{"compound": "amorphous InGaZnO4 with a surface OH density of 6.9 nm⁻²", "system": "Hf atom (in C12H33HfN4; bonded to 4 N, and to 2 O of the surface) of reacted Hf(NEtMe)4 (turned into C12H33HfN4 (with H from the slab, on Ga and O)), coverage 0.43 × 10¹⁴ cm⁻²", "method": "r2SCAN ΔSCF on r2SCAN+rVV10 geometries", "remark": "its lab check passed, but had no case like this; one small patch, and a learned potential made the glass; the surface is metastable, as it has a lower form; its calibration, in a metal, may not carry over; other products may be lower; less sure for a transition metal in a compound", "Hf 4f7/2 BE (vs. E_vac of the adsorbate-free surface, one-point calibration to experiment) [eV]": 20.30}